crystal  space group  theory  ρ [g cm⁻³]  energy relative to the most stable decomposition products [meV per atom]  atomisation energy per atom [eV per atom]  density of states at the Fermi energy [per eV per atom]
WMnGa4  P6422  DFT (r2SCAN)  9.48  151  3.74  0.38